{"compound": "La2ScAlO6", "space_group": "P4/mmm", "system": "at 8 GPa", "method": "GGA-PBE", "lattice constant a [Å]": 5.466, "lattice constant c [Å]": 3.931, "density [g/cm³]": 6.303, "mean distance to the nearest neighbour [Å]": 2.058, "shortest distance from La to its first shell of neighbours [Å]": 2.733, "longest distance from La to its first shell of neighbours [Å]": 2.758}
{"compound": "CoMn", "space_group": "P4/mmm, No. 123", "method": "GGA-PBEsol", "lattice constant a [Å]": 2.413, "lattice constant c [Å]": 3.469, "density [g/cm³]": 9.364, "mean distance to the nearest neighbour [Å]": 2.413, "shortest distance from Co to its first shell of neighbours [Å]": 2.413, "longest distance from Co to its first shell of neighbours [Å]": 2.433}